DFT results

Within B3LYP, BaCa7O32Zn24 in P1 (spin polarization neglected) is found to have a density of 4.73 g cm⁻³.
Within HSE06 with spin-orbit coupling where it matters, averaged at 300 K, over all directions, Al8BiIn3P12 in P1 (carriers: holes) is found to have an average effective mass of holes with the HSE06 hybrid functional of 0.57 m_e.
Cs2SeS in P21/c was studied in r2SCAN+rVV10, where its density equals 3.97 g cm⁻³, its E_hull (compound itself excluded from the hull) equals 39 meV/atom and its atomisation energy per atom equals 2.96 eV/atom.
Within r2SCAN+rVV10, sulvanite Cu3NbTe4 is found to have a density of 6.21 g cm⁻³, an E_hull (compound itself excluded from the hull) of 230 meV/atom and an atomisation energy per atom of 3.75 eV/atom.
Within r2SCAN, from the elastic constants, P15PdTb16 in Im-3m is found to have a polycrystalline P-wave velocity VP of 5.01 km s⁻¹, a S-wave velocity VS of the polycrystalline aggregate of 3.00 km s⁻¹ and a Debye temperature (TD) derived from the elastic tensor of 343 K.
HfN4Zr2 in Cmcm was studied in DFT-r2SCAN, where its optical dielectric constant calculated with r2SCAN equals 11.10.
Experimentally, PuRh3 (Pm-3m) has a formation enthalpy of -198 kJ/mol (298 K, Knudsen effusion mass spectrometry). PuRh3 in Pm-3m was studied in DFT-r2SCAN, where its enthalpy of formation equals -0.52 eV/atom.
Within DFT-r2SCAN, a (20-21)-oriented surface of AuGdMg in P-62m is found to have a surface formation energy of 1.08 J m⁻².
GeIrSe in P21/c was studied in DFT-HSE06, where its calculated VBM–CBM gap equals 0.71 eV.
CHf2 in R-3m was studied in DFT-r2SCAN, where its magnetic moment equals 0.00 μ_B/atom.
In the lab, Bi2InNbO7 (Fd-3m) shows an optical gap of 2.7 eV (powder, diffuse reflectance). Bi2InNbO7 in Pmna was studied in DFT-HSE06, where its calculated direct gap Eg^dir equals 3.08 eV and its density equals 8.01 g cm⁻³.
A (131)-oriented surface of Bi3S6Sn in Cmc2_1 was studied in PET-MAD, on structures that it relaxed and DFT didn't (remark: on the second side of (131), next to Bi and S), where its energy barrier for dissociating gaseous H2 on the surface from a machine learning force field (MLFF), with structures optimised by the same model equals 0.571 eV, its dissociation barrier of adsorbed H2 (MLIP, on MLIP-relaxed structures) equals 0.65 eV, its transition-state energy for H2 dissociation (MLIP energies and geometries) equals 0.57 eV and its co-adsorption energy of neighbouring H2 fragments from a machine-learning interatomic potential at its own optimised geometries equals 0.21 eV.
Within r2SCAN+U, scaled to measurement, Mg4O5Zn in I4/m is found to have a r2SCAN+U-derived photon energy of Mn(II) emission of 1.69 eV.
Within r2SCAN+U, O4RuZn in P2/c is found to have a K0 of 161 GPa.
A (110)-oriented surface of L21 Fe2SiTi was studied in r2SCAN+rVV10, where its semilocal electron affinity χ = E_vac − EC equals 3.72 eV and its E_vac − E_VBM (semilocal DFT) equals 4.52 eV.
Within r2SCAN+rVV10, Ba3Bi4Mg2 in C2/m is found to have a density of 6.48 g cm⁻³, an E_hull (compound itself excluded from the hull) of 3 meV/atom, an atomisation energy per atom of 3.19 eV/atom and a DOS at the Fermi level of 0.13 per eV per atom.